Simulation summary

[r2SCAN] Hf2TiPdN in P4/mmm: net magnetic moment μ = 0.0 μB per atom
[r2SCAN] KAgInF6 in C2: net magnetic moment μ = 0.1 μB per atom
[r2SCAN+U+rVV10] KUVCl6 in P-31c: net magnetic moment μ = 0.7 μB per atom
[r2SCAN] ZrNi3Ga2 in P6_3/mmc: net magnetic moment μ = 0.0 μB per atom
[r2SCAN] MoMn2GeN in P4/mbm: net magnetic moment μ = 0.0 μB per atom
[r2SCAN+U] CaNi7O12 in Im-3: net magnetic moment μ = 0.3 μB per atom
[r2SCAN+rVV10] C12H10CuN6S2 in C2/c: net magnetic moment μ = 0.0 μB per atom
[r2SCAN] ZrTa2Mn3 in P4/mmm: net magnetic moment μ = 0.1 μB per atom
[r2SCAN] Ra2EuRhO6 in Fm-3m: net magnetic moment μ = 0.4 μB per atom
[r2SCAN] NaPtVO5 in C2/c: net magnetic moment μ = 0.0 μB per atom
[r2SCAN+U+rVV10] TlVBr4 in C2/m: net magnetic moment μ = 0.3 μB per atom
[r2SCAN] Fe3Ni3Pt2 in Pmmm: net magnetic moment μ = 1.6 μB per atom
[r2SCAN] La2CoPtGe4 in Amm2: net magnetic moment μ = 0.0 μB per atom
[r2SCAN] La3Co2Ge3 in Cmcm: net magnetic moment μ = 0.0 μB per atom
[r2SCAN+U] Rb4PuO5 in I4: net magnetic moment μ = 0.0 μB per atom
[r2SCAN+rVV10] MnONH in R3m: net magnetic moment μ = 0.0 μB per atom
[r2SCAN] MgTiCoPt in F-43m: net magnetic moment μ = 0.0 μB per atom
[r2SCAN+U] La2MgVO6 in P2_1/c: net magnetic moment μ = 0.0 μB per atom
[r2SCAN+rVV10] GdFeCl in P-3m1: net magnetic moment μ = 2.0 μB per atom
[r2SCAN] LaHf2Co9 in R-3m: net magnetic moment μ = 1.0 μB per atom
[r2SCAN+rVV10] EuGeS3 in P-1: net magnetic moment μ = 1.4 μB per atom
[r2SCAN] RbHgPdF6 in C2: net magnetic moment μ = 0.1 μB per atom
[r2SCAN] Ti2CoPt2CuAl2 in P-4m2: net magnetic moment μ = 0.0 μB per atom
[r2SCAN+rVV10] K2TaI2Br4 in P-1: net magnetic moment μ = 0.0 μB per atom
[r2SCAN] V3Fe4Al in Pmmm: net magnetic moment μ = 0.5 μB per atom
[r2SCAN+U+rVV10] ordered Hf0.5Ti0.5Cl3 in P-31c: net magnetic moment μ = 0.0 μB per atom
[r2SCAN+rVV10] Ag2VF8 in C2/m: net magnetic moment μ = 0.1 μB per atom
[r2SCAN] Sc5Tc2O12 in C2/m: net magnetic moment μ = 0.1 μB per atom
[r2SCAN+U] NbWO5 in C2/c: net magnetic moment μ = 0.0 μB per atom
[r2SCAN+U+rVV10] NiCl2·6H2O in C2/m: net magnetic moment μ = 0.0 μB per atom
[r2SCAN+rVV10] Rb2CeU2S6 in C2/m: net magnetic moment μ = 0.5 μB per atom
[r2SCAN+rVV10] CrSnTe3 in P2_1/m: net magnetic moment μ = 0.6 μB per atom